Calculated properties

Compound	Symmetry	Theory	Result
SrPdPtIn5	Imm2	r²SCAN	ε2^inter(3 eV) 9.7; ε2^inter(5 eV) 4.6
Mn	Im-3m, cubic	r²SCAN	ε2^inter(0.5 eV) 9.1; ε2^inter(0.75 eV) 4.6; ε2^inter(1 eV) 2.8; ε2^inter(1.25 eV) 4.3; ε2^inter(1.5 eV) 5.1; ε2^inter(2 eV) 8.0
Y2Cu2Ga	Immm	r²SCAN	ε2^inter(0.5 eV) 49; ε2^inter(0.75 eV) 39; ε2^inter(1 eV) 42; ε2^inter(1.25 eV) 33; ε2^inter(1.5 eV) 27; ε2^inter(2 eV) 15
AlV2W	P4/mmm, tetragonal	r²SCAN	ε2^inter(0.5 eV) 10; ε2^inter(0.75 eV) 32; ε2^inter(1 eV) 45; ε2^inter(1.25 eV) 46; ε2^inter(1.5 eV) 36; ε2^inter(2 eV) 35
P4Ru4Zr3	Immm, orthorhombic	r²SCAN	ε2^inter(0.5 eV) 52; ε2^inter(0.75 eV) 28; ε2^inter(1 eV) 25; ε2^inter(1.25 eV) 27; ε2^inter(1.5 eV) 25; ε2^inter(2 eV) 21
AlB2Ta5	I4/mcm, tetragonal	r²SCAN	ε2^inter(0.5 eV) 59; ε2^inter(0.75 eV) 40; ε2^inter(1 eV) 30; ε2^inter(1.25 eV) 26; ε2^inter(1.5 eV) 23; ε2^inter(2 eV) 20
InPt3Sc4	P4/mmm, tetragonal	r²SCAN	ε2^inter(3 eV) 6.3; ε2^inter(5 eV) 15
B2 AlCo	-	r²SCAN	ε2^inter(0.5 eV) 23; ε2^inter(0.75 eV) 23; ε2^inter(1 eV) 22; ε2^inter(1.25 eV) 22; ε2^inter(1.5 eV) 18; ε2^inter(2 eV) 18
YSc2Pt2In3	Amm2	r²SCAN	ε2^inter(3 eV) 13; ε2^inter(5 eV) 7.8
ScAg7	Fm-3m	r²SCAN	ε2^inter(3 eV) 4.5; ε2^inter(5 eV) 6.6
NbSc2	C2/m, monoclinic	r²SCAN	ε2^inter(0.5 eV) 53; ε2^inter(0.75 eV) 41; ε2^inter(1 eV) 38; ε2^inter(1.25 eV) 34; ε2^inter(1.5 eV) 33; ε2^inter(2 eV) 29
NbPSr	P4/nmm, tetragonal	r2SCAN+rVV10	ε2^inter(0.5 eV) 36; ε2^inter(0.75 eV) 15; ε2^inter(1 eV) 11; ε2^inter(1.25 eV) 12; ε2^inter(1.5 eV) 10; ε2^inter(2 eV) 10